[r²SCAN] monoclinic Ag3P11 [Cm]: E_f = -0.1 eV atom⁻¹
[r²SCAN] monoclinic ordered HgGeAs0.5P1.5 [C2]: modulus of rigidity (G) = 38 GPa, elastic modulus = 96 GPa
[r2SCAN+rVV10] Ga7Te10 [R32], (02-21) surface: surface formation energy = 0.4 J m-2
[r²SCAN] tetragonal GeMoO4 [I4_1md], (301) face: surface formation energy = 1.1 J m-2
[GW (G₀W₀@r2SCAN)] triclinic lanthanum stannate [P-1], start: r²SCAN: calculated band gap Eg = 4.2 eV; vs experimental value: La2Sn2O7 (pyrochlore, Fd-3m): band gap = 4.5 eV
[PBEsol, from the optical spectrum] tetragonal La4In2O [I4/mmm], wavelength: 633, thickness: 10: conduction-electron plasma energy = 2.54 eV
[at 0 K, r2SCAN+rVV10] zinc-blende cadmium(II) telluride: largest linear electro-optic coefficient at constant strain = 6.51 pm/V, largest product of refractive index cubed and clamped Pockels coefficient = 133.4 pm/V, n³r^S/ε in the optimum orientation (ε ∥ applied field) = 12.75 pm/V
[HSEsol] tetragonal Tl2SeBr4 [I4/mmm]: calculated band gap Eg = 2.2 eV
[MPB, on r2SCAN with the gap of HSE06] monoclinic KSbB2O6 [Cc]: shortest wavelength with anomalous dispersion in a waveguide = 649 nm
[anisotropic Eliashberg theory in r2SCAN] CrB-type zirconium monosilicide: anisotropic Migdal–Eliashberg critical temperature Tc (r²SCAN, SOC-corrected where applicable) = 0.0 K
[r2SCAN+rVV10] monoclinic RbAg3Te2 [C2/m], (111) face: surface formation energy = 0.4 J m-2
[AMSET without the carriers' screening of phonons (r2SCAN's bands fitted to HSE06's, with spin-orbit coupling)] tetragonal Ag2GaBS4 [I-4]: p-type carrier mobility at 600 K computed with AMSET = 6 cm²/Vs, p-type PF_max (AMSET, 600 K) = 13.2 μW/(cm K²), AMSET-predicted Seebeck coefficient α at nh = 10¹⁹ cm⁻³ and T = 600 K = 515 μV/K, ZT_max (p-type, T = 600 K, κph assumed) = 0.52, AMSET hole mobility along the second-best axis at 600 K = 8 cm²/Vs, intrinsic hole–polar-phonon scattering rate at 600 K = 182.1 per ps
[r²SCAN] cubic caesium hexafluoronickelate(IV) [Fm-3m]: E_f = -2.5 eV atom⁻¹
[r²SCAN] TbScGe [I4/mmm] (remark: 4f moments left out): largest local moment = 0.26 μB, magnetisation μ0M = 0.15 T, absolute DOS spin polarization at EF = 49 %, energy of the lowest non-ferromagnetic order relative to the ferromagnetic state = 13 meV per magnetic atom
[r²SCAN] monoclinic BaTe3O7 [P2_1/c]: density = 5.73 g/cc, E_compound − E_competing phases = -6 meV atom⁻¹, energy of cohesion = 4.17 eV atom⁻¹
[phonons alone in r2SCAN, at 300 K] MnP-type nickel monosilicide: electron MFP at room temperature from r²SCAN = 14.4 nm